Task: estimate the LAK result for TiVSi (P4/nmm, no. 129) (in the HfVSi lattice).
Answer: electronic density of states near the Fermi level (within about 0.2 eV) 0.567 states/eV per atom

Q: What does HSE give for Ba2CaNbS6 (C2/m) (at 4 GPa)?
A: The electronic density of states near the Fermi level (within about 0.2 eV) is 0.255 states/eV per atom.

Task: estimate the optB88-vdW+SOC result for α-ThSi2-type calcium disilicide.
Answer: electronic density of states near the Fermi level (within about 0.2 eV) 0.261 states/eV per atom

Task: estimate the GGA-PBEsol result for CSi4 (Imm2, no. 44) (under biaxial strain of +4.5% in the (001) plane) (remark: doubtful: the k-mesh, or the interpolation on it, may be too coarse).
Answer: electronic density of states near the Fermi level (within about 0.2 eV) 0.050 states/eV per atom

Q: What does r²SCAN give for La2PtP2 (P63/mmc, no. 194)?
A: The electronic density of states near the Fermi level (within about 0.2 eV) is 0.249 states/eV per atom.

Q: What does LDA give for CdScPdNi (F-43m, no. 216)?
A: The electronic density of states near the Fermi level (within about 0.2 eV) is 0.634 states/eV per atom and the Fermi velocity averaged over the Fermi surface is 5.373 10⁵ m/s.

Q: What does optB88-vdW give for Ba4Rh2AuZn (P-6m2, no. 187)?
A: The electronic density of states near the Fermi level (within about 0.2 eV) is 0.848 states/eV per atom.

Q: What does optB86b-vdW give for URuAl5 (P4/mmm) (remark: not the ground state)?
A: The electronic density of states near the Fermi level (within about 0.2 eV) is 0.862 states/eV per atom, the degree of spin polarisation around EF is 13.57 % and the maximum site-projected spin moment is 1.497 μ_B.

Q: What does GGA-PBEsol give for Y3Co2Pb3 (C2/m, no. 12) (in the Y3Co2Sn3 lattice)?
A: The electronic density of states near the Fermi level (within about 0.2 eV) is 0.682 states/eV per atom.

Q: What does LDA (VWN) give for ScVIr6 (P4/mmm, no. 123) ([100]–[001] shear strain: +2.25%)?
A: The electronic density of states near the Fermi level (within about 0.2 eV) is 0.778 states/eV per atom.

Task: estimate the r2SCAN+rVV10 result for Hf4Ni3Au (Pm, no. 6).
Answer: electronic density of states near the Fermi level (within about 0.2 eV) 0.589 states/eV per atom

Task: estimate the TM result for CaPdPO6 (P312) (-2.4% biaxial strain in the (0001) plane) (remark: doubtful: the average over energy may be far from the value at the Fermi level itself, and can even change the other way).
Answer: electronic density of states near the Fermi level (within about 0.2 eV) 0.672 states/eV per atom

Task: estimate the TM result for Ta7Mo (I4/mmm, no. 139).
Answer: electronic density of states near the Fermi level (within about 0.2 eV) 1.196 states/eV per atom

Q: What does r2SCAN+rVV10 give for PbNiO3 (lead nickelate) (Pm-3m, no. 221)?
A: The electronic density of states near the Fermi level (within about 0.2 eV) is 0.613 states/eV per atom.

Q: What does LDA give for Y2Rh5P2 (P4/mmm, no. 123) (remark: doubtful)?
A: The electronic density of states near the Fermi level (within about 0.2 eV) is 0.480 states/eV per atom.

Q: What does GGA-PBEsol give for Tl2IrBr5 (P4/mmm, no. 123) (remark: doubtful)?
A: The electronic density of states near the Fermi level (within about 0.2 eV) is 0.642 states/eV per atom.

Task: estimate the LDA result for ZrWV2C4 (C2/m, no. 12).
Answer: electronic density of states near the Fermi level (within about 0.2 eV) 0.435 states/eV per atom

Q: What does LDA give for YSiGe (P63/mmc, no. 194) (remark: doubtful)?
A: The electronic density of states near the Fermi level (within about 0.2 eV) is 0.492 states/eV per atom.

Q: What does r²SCAN give for K2TiN2 (P-3m1, no. 164) ((0001) plane strained biaxially by +2.4%, remaining dimensions unchanged)?
A: The electronic density of states near the Fermi level (within about 0.2 eV) is 0.487 states/eV per atom, the ΔE vs. the undeformed cell is 11.62 meV atom⁻¹ and the average in-plane stress (tensile positive) is 4.024 GPa.

Task: estimate the r²SCAN result for YZnSn2 (P4/nmm, no. 129) (+1.2% strain applied along the [100] axis).
Answer: electronic density of states near the Fermi level (within about 0.2 eV) 0.375 states/eV per atom, ΔE vs. the undeformed cell 0.869 meV atom⁻¹ and uniaxial stress σ (positive in tension) 1.087 GPa

Task: estimate the r2SCAN+rVV10 result for SrIr2Si2 (I4/mmm, no. 139) (ε = +3% along [100], all other strain components zero).
Answer: electronic density of states near the Fermi level (within about 0.2 eV) 0.243 states/eV per atom

Task: estimate the r²SCAN result for FeNbF6 (Fm-3m, no. 225) (pressurized to 6 GPa) (remark: doubtful: the run may have ended in a false, metastable or unconverged electronic or spin state).
Answer: electronic density of states near the Fermi level (within about 0.2 eV) 0.534 states/eV per atom and degree of spin polarisation around EF -100 %

Q: What does HSEsol give for Yb2NiPdSb2 (P-4m2, no. 115) (remark: doubtful: the run may have ended in a false, metastable or unconverged electronic or spin state)?
A: The electronic density of states near the Fermi level (within about 0.2 eV) is 0.597 states/eV per atom, the degree of spin polarisation around EF is -9.61 % and the maximum site-projected spin moment is 0.131 μ_B.

Task: estimate the TASK result for MnPt4Ni3 (I4/mmm, no. 139).
Answer: electronic density of states near the Fermi level (within about 0.2 eV) 0.831 states/eV per atom, degree of spin polarisation around EF -60.74 % and maximum site-projected spin moment 4.024 μ_B

Q: What does MS1 give for Mo2NbGe2 (P4/mbm, no. 127) (remark: doubtful)?
A: The electronic density of states near the Fermi level (within about 0.2 eV) is 0.813 states/eV per atom.

Task: estimate the PBEsol+SOC result for SmCoGe (P4/nmm, no. 129).
Answer: electronic density of states near the Fermi level (within about 0.2 eV) 3.386 states/eV per atom, maximum site-projected spin moment 5.442 μ_B and maximum on-site orbital magnetic moment (absolute value) 1.760 μ_B

Task: estimate the r²SCAN result for CaSnS3 (Pm-3m, no. 221) (pressurized to 12 GPa).
Answer: electronic density of states near the Fermi level (within about 0.2 eV) 0.300 states/eV per atom, polycrystalline shear modulus in the Voigt-Reuss-Hill approximation 43.50 GPa, Young's modulus E in the Hill approximation 116.1 GPa, C11 223.9 GPa, C12 63.48 GPa and C44 28.15 GPa

Task: estimate the HSE12s result for Li2RhGa (F-43m, no. 216).
Answer: electronic density of states near the Fermi level (within about 0.2 eV) 0.278 states/eV per atom and Fermi velocity averaged over the Fermi surface 9.394 10⁵ m/s

Q: What does GGA-PBEsol give for Ca2Zn7Al (P-4m2, no. 115) (in the Sr2Zn7Al lattice)?
A: The electronic density of states near the Fermi level (within about 0.2 eV) is 0.460 states/eV per atom.

Task: estimate the r2SCAN+D3(BJ) result for W2ReSSe5 (Cm, no. 8) (under biaxial strain of -3% in the (001) plane).
Answer: electronic density of states near the Fermi level (within about 0.2 eV) 0.331 states/eV per atom, ΔE vs. the undeformed cell 20.94 meV atom⁻¹ and average in-plane stress (tensile positive) -6.144 GPa

Task: estimate the vdW-DF2 result for Cu4LiAl (C2/m, no. 12) (-1% strain applied along the [001] axis).
Answer: electronic density of states near the Fermi level (within about 0.2 eV) 0.299 states/eV per atom, ΔE vs. the undeformed cell 0.347 meV atom⁻¹ and uniaxial stress σ (positive in tension) -0.727 GPa

Task: estimate the GGA-PBEsol result for monteponite (cadmium(II) oxide) (under biaxial strain of -1% in the (001) plane).
Answer: electronic density of states near the Fermi level (within about 0.2 eV) 0.179 states/eV per atom, Fermi velocity averaged over the Fermi surface 2.287 10⁵ m/s, ΔE vs. the undeformed cell 1.735 meV atom⁻¹ and average in-plane stress (tensile positive) -2.220 GPa